GGA-PBE gives Ti2Si2N4SO [Cm] (remark: doubtful: the cell and its end members may not have kept one structure) an excess enthalpy over a mechanical mixture of Cm TiSiN<sub>2</sub>O and Cm TiSiN<sub>2</sub>S of 7.717 meV atom⁻¹.